Simulation summary

Task: estimate the HSE06 at r2SCAN's lattice result for a H_i-V_Hf pair in HfO2 [#29] (q = -1, point group C1).
Answer: hydrogen–oxygen bond distance in the defect center 0.973 Å, H···O distance from the defect H atom to the nearest acceptor it points toward 2.067 Å and O–O bond length at the defect 1.455 Å

Task: estimate the PBEsol at r2SCAN's lattice result for a H_i-V_Be pair in bromellite (BeO) (defect charge -1, Cs point symmetry).
Answer: hydrogen–oxygen bond distance in the defect center 1.018 Å and H···O distance from the defect H atom to the nearest acceptor it points toward 2.064 Å

Q: What does RPBE at r2SCAN's lattice give for a H_i center in θ-Al2O3 (defect charge +1, Cs point symmetry)?
A: The hydrogen–oxygen bond distance in the defect center is 0.981 Å and the H···O distance from the defect H atom to the nearest acceptor it points toward is 2.119 Å.